1. the reaction PO* → O* + P* on Al/Co-terminated CoAl(110): rev-vdW-DF2 oxygen-phosphorus distance in the activated complex (bond being broken) 1.97 Å, absolute value of the transition-state imaginary frequency, frozen slab 110 cm-1, net atomic Bader charges summed over the adsorbate in the transition state -1.43 e, zero-point energy contribution to the forward activation barrier -0.04 eV
2. dissociation of adsorbed PO into O and P adatoms on Si-terminated PtSi(011) (lattice constants b < a < c): rev-vdW-DF2 oxygen-phosphorus distance in the activated complex (bond being broken) 2.48 Å, absolute value of the transition-state imaginary frequency, frozen slab 207 cm-1, net atomic Bader charges summed over the adsorbate in the transition state -1.48 e, zero-point energy contribution to the forward activation barrier -0.03 eV
3. PO* → O* + P* on the Si-terminated (011) facet of RhSi (MnP structure type, axes b < a < c): rev-vdW-DF2 oxygen-phosphorus distance in the activated complex (bond being broken) 2.64 Å, absolute value of the transition-state imaginary frequency, frozen slab 149 cm-1, net atomic Bader charges summed over the adsorbate in the transition state -1.22 e, zero-point energy contribution to the forward activation barrier -0.03 eV
4. POF₃* dissociation to PF₃* + O* at the (110) surface of molybdenum: rev-vdW-DF2 oxygen-phosphorus distance in the activated complex (bond being broken) 1.81 Å, absolute value of the transition-state imaginary frequency, frozen slab 82 cm-1, net atomic Bader charges summed over the adsorbate in the transition state -1.26 e, zero-point energy contribution to the forward activation barrier -0.01 eV
5. PO* → O* + P* on Ru(0001): rev-vdW-DF2 oxygen-phosphorus distance in the activated complex (bond being broken) 2.00 Å, absolute value of the transition-state imaginary frequency, frozen slab 318 cm-1, net atomic Bader charges summed over the adsorbate in the transition state -0.65 e, zero-point energy contribution to the forward activation barrier -0.04 eV